ordered WS1.75Se0.25 (P3m1), point defect Cl_Se, substitution level 1/4 by PBE0 → calculated widest band gap in the vicinity of the Fermi level 0.483 eV, calculated E_LUMO − E_HOMO 0.000 eV
Hf5NbC6 (C2/m) by PBE → average DOS within approximately ±0.4 eV of the Fermi level 0.188 states/eV per atom
Ge2BiSbTe4Se (Cm) by MACE-MPA-0 (machine-learned potential) → highest Gamma-point phonon wavenumber of the calculated cell 158.4 cm-1
α-niobium hemicarbide (Pnma), (100)-oriented surface, 10.9-Å-thick slab by PBEsol → ⟨d_NN⟩ 2.133 Å, geometric slab thickness excluding atomic radii 9.441 Å, shortest interatomic distance 2.077 Å
Cd2HgS2Te (P3m1) by PBEsol → lowest ω_opt(Γ) (< 0 if imaginary) 23.17 cm-1
CuScSe2 (I-42d) by PET-OMat-S (machine-learned potential) → volume per atom 24.6 A^3/atom
AlBN2 (P3m1), (11-20)-oriented surface, 7.1-Å-thick slab by r2SCAN → valence band maximum below the vacuum level 5.10 eV
TiTaSi4 (P-1), point defect Ge_Si (next to 4 Si, 3 Ta and 1 Ti), substitution level 1/24 by r2SCAN (remark: doubtful: it includes the strain energy of another functional's geometry) → substitution energy E_sub 0.47 eV